First-principles data

W(110) bearing 3.5 terrace F per nm², etch step *WO2F + *F → WO2F2(g) (the W is an adatom, and takes F from the terrace), 1.13 nm² cell by r²SCAN+rVV10 (remark: other bonds change too; the saddle may be that of another motion) => W-F distance at the transition state (a bond that the reaction forms) 3.31 Å, W-F distance at the transition state (a bond that the reaction breaks, shorter of two) 2.83 Å, W-F distance at the transition state (a bond that the reaction breaks, longer of two) 3.52 Å, lower bound on the transition state's imaginary frequency 113 cm-1